DFT results

amorphous InGaZnO4 with a low mass density of 4.75 g cm⁻³, O atom (bonded to 2 In and 1 Ga at 1.81 to 2.21 Å), pristine, quenched model 1 / DFT (r2SCAN) (remark: such values missed their lab check; a learned potential made the glass; the sign means little, as η is near 1) / quadrupole coupling C_Q of ¹⁷O -5.67 MHz / field-gradient asymmetry η 0.91